DFT results

When RuO4 adsorbed on a full inhibitor layer of butanoic acid (bound by nPrCOOH + OH* → C4H7O2* + H2O; 3.4 per nm²) on amorphous SiO2 with 4.1 OH per nm² (1.45 nm² cell) is calculated with HSE06-D3(BJ)//r2SCAN+rVV10 (remark: not checked against measurements; one patch of a glass that a learned potential made; the slab has a lower form), the molecular adsorption energy (negative if bound) is -0.54 eV.